First-principles data

MACE-MPA-0 (machine-learned potential) gives trigonal CuMg₂Pt₃ (P-3m1) a compression modulus of 141 GPa.

rVV10 predicts that orthorhombic At₃BrHf₄N₄ (Fmm2) has a theoretical bandgap of 1.25 eV.